Crystal  Symmetry  System  Method  d$_{min}$(Y–P), q = 0 [Å]  Displacement of Y from the lattice site in charge state 0 [Å]
InAlP2  P-4m2  Y on Al's site  HSE06  2.67  0.01